DFT results

When zirconium-site boron (B_{Zr}) in monoclinic ZrO2 in P2_1/c, No. 14 (charge state -1, B relaxed off-center, resembling an interstitial–vacancy pair) is calculated with HSE06, the radial force constant for the shortest B–O contact (counting O atoms neighbouring B or its unrelaxed site) is 26.3 eV/Å² and the B–O stretching force constant for the 2nd nearest O atom among the neighbors of B and of its initial site is 23.7 eV/Å².